Crystal  Space group  System  Functional  Remark  Result
chalcopyrite AgAlSe2  I-42d  Na substituting for Al, 10% Na  DFT (r2SCAN)  -  length of lattice vector a 5.980 Å; c 11.19 Å; mean distance between the dopant and its 4 nearest neighbours 2.731 Å; volumetric strain based on volume per atom 1.548 %
rhombohedral Mn₇Nb₆  R3̄m  (101̄1) surface plane, 4.1 Å film  BEEF-vdW  -  theoretical band gap Eg 0.00 eV
monoclinic Nb₂TiZnO₈  P2  neutral vacant O site (site 2 of 4), 24-atom cell  AM05  -  cell spin magnetic moment 2.001 Bohr magnetons; maximum spin magnetic moment on a single atom 0.560 Bohr magnetons
cubic CoMn₃  Fm3̄m  Cu substituting for Mn (next to 8 Mn), 1 in 24  PET-OMat-S (machine-learned potential)  -  substitution energy 0.67 eV
rhombohedral platinum diselenide  R3̄m  nanosheet, 1 layer  rVV10  -  ionization potential 5.79 eV
Pd3Cu3Sn2  Pmm2  neutral Cu-on-Pd antisite (site 2 of 2), 32-atom cell  DFT (PBEsol)  -  D(E) averaged from about 0.4 eV below to about 0.4 eV above EF 0.361 states/eV per atom
ZrS  P4/nmm  Sc substituting for Zr, 1 in 16  PET-OMAD-S (machine-learned potential)  -  substitution energy -0.70 eV
rhombohedral HgCaBr₂  R3̄m  (112̄0) surface plane, 6.2 Å film  HSE12s+SOC  -  theoretical minimum vertical band gap 3.438 eV
monoclinic Ni₂NbTe₂Se  P2₁/m  nanosheet, 2 layers  r²SCAN+D3(BJ)  -  electron work function 4.78 eV
Ni6In2C  Fm-3m  (111) surface, 4.3 Å film  DFT (LDA)  -  D(E) averaged from about 0.2 eV below to about 0.2 eV above EF 0.507 states/eV per atom
triclinic Au₈Ca₃Si₃  P1̄  neutral Si-on-Au antisite defect (site 4 of 4), 28-atom cell  hybrid DFT (HSE06)  -  D(E) averaged from about 0.4 eV below to about 0.4 eV above EF 0.292 states/eV per atom
W3Au  Fm-3m  -  DFT (r2SCAN)  -  density 19.00 g/cm^3; ⟨dNN⟩ 2.770 Å; length of lattice vector a 6.396 Å; mean nearest-neighbour (NN) distance of tungsten for a coordination number of 8 2.770 Å; mean nearest-neighbour (NN) distance of gold for a coordination number of 8 2.770 Å
cubic AlCuIrTi  F4̄3m  neutral Cu-on-Al antisite defect, 32-atom cell  DFT (r2SCAN)  -  D(E) averaged from about 0.4 eV below to about 0.4 eV above EF 0.639 states/eV per atom
cubic SnSc₃  Pm3̄m  (111) surface plane, 10.3 Å film  DFT (r2SCAN)  -  D(E) averaged from about 0.2 eV below to about 0.2 eV above EF 1.748 states/eV per atom
orthorhombic Ga₃ZnAg₄Ca₂  C222  -  DFT (r2SCAN)  -  length of lattice vector a 6.052 Å; lattice parameter b 6.063 Å; c 11.14 Å
FeCo3Pd2  P3m1  -  PET-OMat-S (machine-learned potential)  -  elastic tensor component C44 46.61 GPa; Poisson's ratio from the Hill-averaged bulk and shear moduli 0.323; polycrystalline longitudinal sound velocity 4.858 km/s; polycrystalline shear wave velocity 2.483 km/s; Debye temperature from elastic constants 355.1 K
Co4NiCu2  R-3m  -  PET-OMat-S (machine-learned potential)  -  ΔEf 0.04 eV per atom
cubic Pd₂Mo₃N  P4₁32  (001) surface plane, 8.5 Å film  hybrid DFT (HSE06)  doubtful: it includes the strain energy of another functional's geometry  surface energy γ 2.74 J m-2
NaSe  P63/mmc  As substituting for Se, 1 in 16  DFT (r2SCAN)  -  length of lattice vector a 4.660 Å; c 10.78 Å; mean nearest-neighbor distance dNN of the dopant site 2.415 Å; volumetric strain based on volume per atom 0.224 %
monoclinic InAgSe₂O₈  C2/m  -  hybrid DFT (HSE06)  -  average volume per atom 15.6 Å3/atom
monoclinic Nb₃Ta₂Te₄  Cm  -  HSE12s  -  D(E) averaged from about 0.4 eV below to about 0.4 eV above EF 0.453 states/eV per atom
rhombohedral RhZnF₆  R3̄  Sb substituting for Rh, 1 in 4  DFT (PBEsol)  -  D(E) averaged from about 0.4 eV below to about 0.4 eV above EF 0.508 states/eV per atom; spin polarization ratio near the Fermi energy -40.70 %; cell spin magnetic moment 2 Bohr magnetons; maximum spin magnetic moment on a single atom 0.399 Bohr magnetons
monoclinic CaH₂PbO₂Br₂  Cm  Cl substituting for Br (site 2 of 2), 1 in 8  PET-OMat-S (machine-learned potential)  -  substitution energy -0.45 eV
rhombohedral ordered Ba₀.₅Sr₀.₅Te  R3m  (112̄0) surface plane, 7.0 Å film  r²SCAN+D4  -  theoretical band gap Eg 2.11 eV